Si2V (#180), 0.2 at% Si above stoichiometry | RPBE + transition-state theory with r²SCAN vibrations (remark: the same calculation in r2SCAN missed its lab check on diffusion in compounds; leaves out a mechanism that could be faster; a lower path may exist) | Arrhenius activation energy of the c-axis mass-transport diffusion coefficient of V (not the tracer coefficient) at 300 °C 4.24 eV | log₁₀(D_c / cm² s⁻¹) for net V transport at 100 °C (non-tracer) -60.7 | log₁₀(D_c / cm² s⁻¹) for net V transport at 300 °C (non-tracer) -40.8 | log₁₀(D_c / cm² s⁻¹) for net V transport at 400 °C (non-tracer) -35.2
Al3V (#139), D0_22-ordered, no deviation from stoichiometry | PBEsol + transition-state theory with r²SCAN vibrations (remark: the same calculation in r2SCAN missed its lab check on diffusion in compounds; a lower path may exist) | activation energy for net-transport (non-tracer) diffusion of V in the basal plane at 300 °C 3.88 eV | log10 of the mass-transport (not tracer) diffusion coefficient of V in cm²/s at 100 °C in the basal plane -52.5 | log10 of the mass-transport (not tracer) diffusion coefficient of V in cm²/s at 300 °C in the basal plane -34.3 | log10 of the mass-transport (not tracer) diffusion coefficient of V in cm²/s at 400 °C in the basal plane -29.2